DFT results

compound; symmetry; case; theory; remark; surface energy σ [J m⁻²]
H4MnO8P2(100); C2/c; -; r²SCAN+U+rVV10; -; 0.17
GaSbTe(100); Pnma; -; r2SCAN; -; 0.37
CaHfO3; P42mc; (101) surface; r2SCAN; -; 1.44
B2PbTi2(10-12); P-6m2; -; PBEsol; -; 1.90
CsN3Zr2(101); I4/mmm; -; r2SCAN; -; 0.91
CoFe4(102); I4/mmm; -; r2SCAN; -; 2.74
C3Nb2W(30-31); P-62m; -; r2SCAN; -; 2.72
BeCo2OTi3(100); Fd-3m; -; r2SCAN; -; 2.60
Ga28As6P21N; R3; (3-2-12) surface; r2SCAN; -; 0.86
Nb10ZnAl4; P2/m; (20-1) surface; r2SCAN; -; 2.38
As10CdCs4Sb4(021); C2; -; r²SCAN+rVV10; perhaps lowered by a distortion; 0.21
Cu5LiNb2S8(001); I-4m2; differently terminated; r2SCAN; may be polar; 0.57
B2NbRe(013); Amm2; -; r2SCAN; -; 2.22
N3TaZr2(001); I4/mmm; -; r2SCAN; -; 1.34
BiCu16Hg8Si7Te31I; Cm; (111) surface; r2SCAN; -; 0.30
Al2FeOsTa2(20-1); P2_1/m; -; r2SCAN; -; 2.60
Ag4Cd8IIn3MgSe15(010); Pm; -; r2SCAN; -; 0.36
F15H12In2N3Zn5(201); C2; -; r2SCAN; -; 0.41
Ga2W(131); Cmcm; -; r2SCAN; -; 1.69
HfSbTi(112); I4/mmm; -; r2SCAN; -; 1.40
Cu3Ti-type Cu3Sn(100); -; -; r²SCAN+rVV10; -; 1.25
Ca4TiN4; P-1; (-113) surface; r2SCAN; -; 1.10
Ga2GeLi2S6(110); Fdd2; -; r2SCAN; -; 0.64
Fe4NaPt2(100); P4_2/mnm; -; r2SCAN; -; 1.44
BIr6Zr2(331); Fm-3m; -; r2SCAN; -; 2.90
Ti3Pt4C2; R-3m; (10-17) surface; r2SCAN; perhaps lowered by a distortion; 1.37
Ga9Ge2BiAs6; C2; (910) surface; r2SCAN; -; 0.71
Nb4Fe5Ni2Si; C2/m; (110) surface; r2SCAN; -; 2.64
KO6TeV(11-24); P-31c; -; r2SCAN; -; 0.39
Ca3HfO7Sn(100); Cc; -; r2SCAN; -; 0.97
Zr3NiN; Cmcm; (130) surface, no spin; r2SCAN; -; 1.87
Al2BGaO6(101); Pnma; -; r2SCAN; -; 1.58